DFT results

According to r²SCAN with HSE06 band edges, barium replacing silicon in 3C-carborundum [#216] (in the growth that favours it most, with chemical potentials relative to the elements of -0.53 eV for Ba and -0.52 eV for Si) (remark: not converged with the cell's size; the defect may not keep this charge in a larger cell; an unsure finite-size correction; not checked against measurements) has a formation energy in the +3 charge state with the Fermi level at the valence band maximum of 8.11 eV.
At the r²SCAN+rVV10 with HSE06 band edges + a hydrogenic model with r²SCAN's band mass level, tantalum replacing tungsten in 2H-tungsten(IV) sulfide (in the growth that favours it most, with chemical potentials relative to the elements of -3.17 eV for Ta and -2.29 eV for W) (remark: not checked against measurements) shows a formation energy in the 0 charge state with the Fermi level at the valence band maximum of 0.12 eV.
According to r²SCAN with HSE06 band edges, ruthenium replacing niobium in ferroelectric lithium metaniobate [#161] (in the growth that favours it most, with chemical potentials relative to the elements of -1.39 eV for Ru and -7.72 eV for Nb) (remark: not checked against measurements) has a formation energy in the +3 charge state with the Fermi level at the valence band maximum of -3.84 eV, a formation energy in the +2 charge state with the Fermi level at the valence band maximum of -2.59 eV, a formation energy in the +1 charge state with the Fermi level at the valence band maximum of -1.12 eV, a formation energy in the 0 charge state with the Fermi level at the valence band maximum of 0.61 eV, a formation energy in the -1 charge state with the Fermi level at the valence band maximum of 3.80 eV and a formation energy in the -2 charge state with the Fermi level at the valence band maximum of 7.33 eV.
At the r²SCAN+rVV10 with HSE06 band edges level, germanium replacing tungsten in 2H-tungsten(IV) selenide (in the growth that favours it most, with chemical potentials relative to the elements of -0.07 eV for Ge and -1.01 eV for W) (remark: the defect may not keep this charge in a larger cell; not checked against measurements) shows a formation energy in the +2 charge state with the Fermi level at the valence band maximum of 3.72 eV and a formation energy in the -3 charge state with the Fermi level at the valence band maximum of 6.92 eV.
According to r²SCAN with HSE06 band edges, the aluminum interstitial in cubic boron nitride [#216] (in the growth that favours it most, with chemical potentials relative to the elements of -0.63 eV for Al) (remark: a lower state may be missing; the guest may have taken a host atom's site; an unsure finite-size correction; not checked against measurements) has a formation energy in the +3 charge state with the Fermi level at the valence band maximum of 5.43 eV.
According to r²SCAN with HSE06 band edges, germanium replacing aluminum in monoclinic ScAl7N8 [#8] (an ordered alloy, on the 2a site with 4 N neighbours at a mean 1.91 Å, in the growth that favours it most, with chemical potentials relative to the elements of 0 eV for Ge and -2.23 eV for Al) (remark: the host itself is unstable; the chemical potentials are unsure; the defect may not keep this charge in a larger cell; an unsure finite-size correction; not checked against measurements) has a formation energy in the -3 charge state with the Fermi level at the valence band maximum of 17.47 eV and a formation energy in the -4 charge state with the Fermi level at the valence band maximum of 23.45 eV.
According to r²SCAN with HSE06 band edges, manganese replacing gallium in α-gallium sesquioxide [#167] (in the growth that favours it most, with chemical potentials relative to the elements of -2.46 eV for Mn and -2.29 eV for Ga) (remark: not converged with the cell's size; not checked against measurements) has a formation energy in the +2 charge state with the Fermi level at the valence band maximum of -3.05 eV.
According to r²SCAN+rVV10 with HSE06 band edges, germanium replacing selenium in monoclinic diarsenic triselenide (on the 4e site with 2 As neighbours at a mean 2.43 Å, in the growth that favours it most, with chemical potentials relative to the elements of -0.44 eV for Ge and -0.23 eV for Se) (remark: not checked against measurements) has a formation energy in the +2 charge state with the Fermi level at the valence band maximum of 0.85 eV, a formation energy in the +1 charge state with the Fermi level at the valence band maximum of 1.54 eV, a formation energy in the 0 charge state with the Fermi level at the valence band maximum of 1.86 eV, a formation energy in the -1 charge state with the Fermi level at the valence band maximum of 3.00 eV, a formation energy in the -2 charge state with the Fermi level at the valence band maximum of 4.40 eV and a formation energy (EF = Eg/2) of 1.86 eV.
At the r²SCAN with HSE06 band edges level, scandium replacing magnesium in rutile magnesium difluoride [#136] (in the growth that favours it most, with chemical potentials relative to the elements of 0 eV for Sc and -0.15 eV for Mg) (remark: not checked against measurements) shows a formation energy in the +1 charge state with the Fermi level at the valence band maximum of -6.68 eV, a formation energy in the 0 charge state with the Fermi level at the valence band maximum of 1.01 eV, a formation energy in the -1 charge state with the Fermi level at the valence band maximum of 11.35 eV and a formation energy (EF = Eg/2) of -1.95 eV.
At the r²SCAN with HSE06 band edges level, nitrogen replacing phosphorus in zinc-blende gallium monophosphide (in the growth that favours it most, with chemical potentials relative to the elements of -1.3 eV for N and -1.05 eV for P) (remark: the defect may not keep this charge in a larger cell; not checked against measurements) shows a formation energy in the -2 charge state with the Fermi level at the valence band maximum of 6.26 eV.
At the r²SCAN with HSE06 band edges level, the platinum interstitial in zinc-blende gallium monoarsenide (in the growth that favours it most, with chemical potentials relative to the elements of -0.94 eV for Pt) (remark: a lower state may be missing; the defect may not keep this charge in a larger cell; not checked against measurements) shows a formation energy in the +3 charge state with the Fermi level at the valence band maximum of 3.42 eV.
At the r²SCAN with HSE06 band edges level, antimony replacing cadmium in zinc-blende cadmium monosulfide [#216] (in the growth that favours it most, with chemical potentials relative to the elements of 0 eV for Sb and -1.11 eV for Cd) (remark: an unsure finite-size correction; not checked against measurements) shows a formation energy in the +3 charge state with the Fermi level at the valence band maximum of -0.97 eV.
At the r²SCAN with HSE06 band edges level, the titanium interstitial in sinoite (disilicon dinitride oxide) (in the growth that favours it most, with chemical potentials relative to the elements of -1.62 eV for Ti) (remark: a lower state may be missing; an unsure finite-size correction; not checked against measurements) shows a formation energy in the +3 charge state with the Fermi level at the valence band maximum of -3.64 eV, a formation energy in the +2 charge state with the Fermi level at the valence band maximum of -2.65 eV, a formation energy in the -3 charge state with the Fermi level at the valence band maximum of 22.25 eV, a formation energy in the -4 charge state with the Fermi level at the valence band maximum of 29.33 eV and a formation energy (EF = Eg/2) of 3.97 eV.
According to r²SCAN with HSE06 band edges, beryllium replacing zirconium in polar orthorhombic zirconium(IV) oxide (in the growth that favours it most, with chemical potentials relative to the elements of -4.85 eV for Be and -8.99 eV for Zr) (remark: not checked against measurements) has a formation energy in the 0 charge state with the Fermi level at the valence band maximum of 4.07 eV, a formation energy in the -1 charge state with the Fermi level at the valence band maximum of 6.00 eV, a formation energy in the -2 charge state with the Fermi level at the valence band maximum of 7.08 eV and a formation energy (EF = Eg/2) of 1.58 eV.
According to r²SCAN+rVV10 with HSE06 band edges, fluorine replacing tellurium in α-germanium(II) telluride (in the growth that favours it most, with chemical potentials relative to the elements of -3.34 eV for F and -0.08 eV for Te) (remark: not checked against measurements) has a formation energy in the +1 charge state with the Fermi level at the valence band maximum of 1.29 eV, a formation energy in the 0 charge state with the Fermi level at the valence band maximum of 1.98 eV, a formation energy in the -1 charge state with the Fermi level at the valence band maximum of 2.33 eV and a formation energy (EF = Eg/2) of 1.65 eV.
At the r²SCAN with HSE06 band edges level, O on P's site in zinc-blende AlP [F-43m] (in the growth that favours it most, with chemical potentials relative to the elements of -5.51 eV for O and -1.49 eV for P) (remark: not checked against measurements) shows a formation energy in the +1 charge state with the Fermi level at the valence band maximum of 1.14 eV and a formation energy in the -1 charge state with the Fermi level at the valence band maximum of 4.99 eV.